Computed values

Compound  Symmetry  Case  Method  Remark  Result
TaMn4Au  F-43m  -  WC  -  density of states within about 0.2 eV of the Fermi level 1.258 states/eV per atom; spin polarisation near the Fermi level 52.76 %; largest spin moment on one atom 0.423 μB
TlPtF3  Pm-3m  -  r²SCAN+rVV10  -  density of states within about 0.2 eV of the Fermi level 0.258 states/eV per atom
MnNi5  P-62m  -  r²SCAN  -  density of states within about 0.2 eV of the Fermi level 0.956 states/eV per atom; spin polarisation near the Fermi level -68.91 %; largest spin moment on one atom 3.601 μB
LaPdSi2  Cmcm  -  PBEsol  -  density of states within about 0.2 eV of the Fermi level 0.410 states/eV per atom; shear modulus (Hill average) 56.49 GPa; Young's modulus (Hill average) 145.9 GPa; Poisson's ratio (Hill average) 0.291; longitudinal speed of sound in a polycrystal 5.413 km/s; transverse speed of sound in a polycrystal 2.939 km/s
Ba2PtO2F2  I4/mmm  -  OFR2  -  density of states within about 0.2 eV of the Fermi level 0.447 states/eV per atom
Ir3Co4Rh  P4mm  at 1.5 GPa  r²SCAN  -  density of states within about 0.2 eV of the Fermi level 1.045 states/eV per atom; spin polarisation near the Fermi level -34.92 %; largest spin moment on one atom 2.026 μB
La3Ni4Ga2  C2/m  -  HSE06  -  density of states within about 0.2 eV of the Fermi level 0.521 states/eV per atom
MoW2Se3Te3  P3m1  at 3 GPa  r²SCAN-L  -  density of states within about 0.2 eV of the Fermi level 0.358 states/eV per atom
CoGe2  P4_2/mnm  +2% biaxial strain in the (001) plane  LDA  -  density of states within about 0.2 eV of the Fermi level 0.560 states/eV per atom
Pt2NiAgAl6  P3m1  -  r²SCAN  -  density of states within about 0.2 eV of the Fermi level 0.187 states/eV per atom
CrWN2  Pmm2  -  PBEsol  -  density of states within about 0.2 eV of the Fermi level 0.610 states/eV per atom; mean Fermi velocity 3.456 10⁵ m/s
ordered Sc2Al0.5In0.5Si2  P4/m  +2.25% shear strain between [110] and [001]  LDA  -  density of states within about 0.2 eV of the Fermi level 0.370 states/eV per atom
MoCo2NiSi5  Cm  +1% uniaxial strain along [001]  r²SCAN  -  density of states within about 0.2 eV of the Fermi level 0.113 states/eV per atom; energy relative to the unstrained cell 1.023 meV/atom; uniaxial stress, positive in tension 2.425 GPa
Pt6GeSi2  Fmmm  -  rSCAN  -  density of states within about 0.2 eV of the Fermi level 0.248 states/eV per atom
ZrScGa4  P6/mmm  -  rev-vdW-DF2  -  density of states within about 0.2 eV of the Fermi level 0.295 states/eV per atom
Ti2TaFe  P4/mmm  -  PBEsol  -  density of states within about 0.2 eV of the Fermi level 0.829 states/eV per atom; mean Fermi velocity 3.426 10⁵ m/s
ScRhPtSn  I-4m2  -  WC  doubtful: the average over energy may be far from the value at the Fermi level itself, and can even change the other way  density of states within about 0.2 eV of the Fermi level 0.445 states/eV per atom
TiPt7  I4/mmm  +1% biaxial strain in the (001) plane  PBEsol  -  density of states within about 0.2 eV of the Fermi level 0.913 states/eV per atom; energy relative to the unstrained cell 2.647 meV/atom; mean in-plane stress, positive in tension 3.304 GPa
Zr4WMn5  P4/mmm  -  PBEsol  -  density of states within about 0.2 eV of the Fermi level 0.900 states/eV per atom; spin polarisation near the Fermi level -33.42 %; shear modulus (Hill average) 64.14 GPa; Young's modulus (Hill average) 172.3 GPa; elastic constant C11 336.2 GPa; elastic constant C12 117.7 GPa
TaPtSe3Te  Cm  +1% biaxial strain in the (100) plane  rev-vdW-DF2  -  density of states within about 0.2 eV of the Fermi level 0.571 states/eV per atom; energy relative to the unstrained cell 1.724 meV/atom; mean in-plane stress, positive in tension 1.159 GPa
Mo6Co  R-3m  at 1.5 GPa  HSE06  -  density of states within about 0.2 eV of the Fermi level 0.526 states/eV per atom; spin polarisation near the Fermi level 5.22 %; largest spin moment on one atom 2.143 μB
MgTaCu4  F-43m  +1.5% biaxial strain in the (001) plane  LDA  -  density of states within about 0.2 eV of the Fermi level 0.725 states/eV per atom
HgTiPt6  P4/mmm  -  r²SCAN  -  density of states within about 0.2 eV of the Fermi level 0.725 states/eV per atom
Mg4CuPdGe2  P-6m2  +2% uniaxial strain along [1-100]  HSE06  -  density of states within about 0.2 eV of the Fermi level 0.260 states/eV per atom
Ba3In2Bi4  C2/m  +1.5% uniaxial strain along [001]  N12  -  density of states within about 0.2 eV of the Fermi level 0.180 states/eV per atom
TaCu2  Fd-3m  +0.8% biaxial strain in the (110) plane  PBEsol  -  density of states within about 0.2 eV of the Fermi level 1.735 states/eV per atom; energy relative to the unstrained cell 1.351 meV/atom; mean in-plane stress, positive in tension 2.072 GPa
VZnGa  P63/mmc  -  PBEsol+SOC  -  density of states within about 0.2 eV of the Fermi level 0.625 states/eV per atom; largest spin moment on one atom 0.940 μB; largest orbital moment on one atom, in size 0.013 μB
Au4Ag2In3  C2/m  -  LDA  -  density of states within about 0.2 eV of the Fermi level 0.293 states/eV per atom
Mg3Sc2Co2  C2/m  -  BEEF-vdW  -  density of states within about 0.2 eV of the Fermi level 0.728 states/eV per atom
CdI2-type NiTe2  -  -  vdW-DF3-opt2  -  density of states within about 0.2 eV of the Fermi level 0.547 states/eV per atom; mean Fermi velocity 5.731 10⁵ m/s
Fe2Pd5Ni2Si  P4/mmm  -  OFR2  -  density of states within about 0.2 eV of the Fermi level 0.987 states/eV per atom; spin polarisation near the Fermi level -66.47 %; largest spin moment on one atom 3.021 μB
Ti2Co2Cu2PbAl  P-4m2  -  r²SCAN  -  density of states within about 0.2 eV of the Fermi level 0.575 states/eV per atom